Computed values

triclinic C14H14N4O4 (space group P-1, triclinic) / r²SCAN+rVV10 / elastic constant (C44) 12.7 GPa / elastic constant (C55) 20.5 GPa / elastic constant (C66) 23.9 GPa / elastic constant (C14) -14.6 GPa / elastic constant (C15) -20.3 GPa / elastic constant (C16) 22.6 GPa
tetragonal VW6Mo (space group P4/mmm, tetragonal) / r²SCAN / elastic constant (C11) 482 GPa / elastic constant (C12) 225 GPa / elastic constant (C13) 191 GPa / elastic constant (C33) 524 GPa / elastic constant (C44) 128 GPa / elastic constant (C66) 166 GPa